1. silicon vacancy close to the Si(111)/SiO2 interface, 7.8 Å from interface 2 into the Si, bonded to 4 Si atoms: HSE06 (remark: one site in one model) net spin moment (charge state 0) 0.00 μB, shortest distance across the vacancy, Si-Si (charge state 0) 2.82 Å
2. Sn atom inserted into amorphous W39Si23N38, atom relaxed after insertion at the largest voids, unweighted mean over sites: RPBE on r2SCAN geometries (remark: the same calculation in r2SCAN missed its lab check; a learned potential made the glass; an estimate, as the glass settled further at some sites; other atoms move most in some hops; the glass settled further at some sites; single hops understate the barrier to diffusion) solution energy at the easiest hop's saddle (against bulk Sn) 3.50 eV
3. short-circuited Pt(111)/wurtzite Al0.86B0.14N(0001)/Pt(111) capacitor, film: 8 cation layers, single domain, alloy ordering: zigzag minority-cation chains, electrodes: FCC Pt strained to film, interfaces: abrupt: HSE06 band edges on the r2SCAN+rVV10 line-up (remark: this method missed its lab check; an electrode reconstructed) electron barrier (interface that the polarization points away from) 3.96 eV, electron barrier (interface that the polarization points toward) 3.91 eV, hole barrier (interface that the polarization points away from) 1.95 eV, hole barrier (interface that the polarization points toward) 1.99 eV
4. amorphous indium zinc oxide with an atomic In:Zn ratio of 5:1, O atom (neighbours In at 2.07 Å (which has 5 O), In at 2.08 Å (5 O), In at 2.08 Å (6 O)), pristine, quenched model 6: r2SCAN (remark: not checked against measurements; a learned potential made the glass) initial-state O 1s binding-energy shift (relative to its element's mean in the defect-free film) -0.27 eV